hybrid DFT (HSE06) run on kesterite-type CZTSe, W_Sn, 1 of 5 replaced finished: calculated largest gap near E_F = 0.804 eV, calculated HOMO-LUMO gap = 0.804 eV, cell spin magnetic moment = 2 Bohr magnetons, highest spin moment of any atom = 1.315 Bohr magnetons; vs lab value: undoped Cu2ZnSnSe4 (tetragonal, I-4): band gap 1.0 eV
DFT (r2SCAN) run on Zr3RhNi2Ga3 (space group P-62m, No. 189), (10-10) slab, thickness t = 6.0 Å finished: mean distance to the closest neighbouring atom = 2.529 Å, film thickness (nucleus to nucleus) = 4.526 Å, minimum nearest-neighbour distance = 2.432 Å